{"formula": "MnFeO2", "sg": "Cc, no. 9", "xc": "r²SCAN", "smallest cell that fits Ni(001) within 2% [Å²]": 109, "strain at the best simple match to Ni(001) [%]": 5.3}
{"formula": "brownmillerite-type Sr2Co2O5", "sg": "Ima2, no. 46", "xc": "r²SCAN", "smallest cell that fits Ni(001) within 2% [Å²]": 121, "strain at the best simple match to Ni(001) [%]": 9.1}